DFT results

When Mg3Ni3Al2 (P4/mmm) is calculated with r2SCAN, the average volume per atom is 14.7 Å^3/atom.
When VSeS (F-43m) is calculated with r2SCAN, the average volume per atom is 19.6 Å^3/atom.